Computed values

Q: What does MACE-MPA-0 (machine-learned potential) give for Y2Cu2GeSn in P3m1?
A: The bulk modulus K is 83 GPa.

Q: What does HSE06 give for Mn2IrPtSn2 in P-4m2?
A: The bulk modulus K is 115 GPa.

Q: What does HSE06 give for Zr2NiAu3Al2 in P3m1?
A: The bulk modulus K is 150 GPa.

Q: What does PET-OMat-S (machine-learned potential) give for Zr7TiSi4 in Amm2?
A: The bulk modulus K is 123 GPa.

Q: What does MACE-MPA-0 (machine-learned potential) give for Mg2PtS4 in Imma?
A: The bulk modulus K is 64 GPa.

Task: estimate the PBEsol result for NiAu2Sb6 in P-31m.
Answer: bulk modulus K 84 GPa

Q: What does PBEsol give for Mg4Se3S in R3m?
A: The bulk modulus K is 36 GPa.

Task: estimate the PBEsol result for Be3Zn4Te7 in R3m.
Answer: bulk modulus K 54 GPa

Q: What does r2SCAN give for Li2Pb2S3 in C2/m?
A: The bulk modulus K is 29 GPa.

Task: estimate the PBEsol result for Cm3CdO4 in Pm-3m (remark: not the ground state).
Answer: bulk modulus K 131 GPa

Q: What does PET-MAD-S 1.6 (machine-learned potential) give for Ca2Pd3Sb2 in C2/m?
A: The bulk modulus K is 76 GPa.

Task: estimate the MACE-MPA-0 (machine-learned potential) result for Ga4B2As3Sb3 in P3m1.
Answer: bulk modulus K 60 GPa